Computed values

[PET-OMat-S (machine-learned potential)] La2CeIr9 (R3m): ω_max(Γ) of the simulation cell = 214.6 1/cm, ΔE_mix vs. R-3m LaIr3 and R-3m CeIr3 = 4.045 meV/atom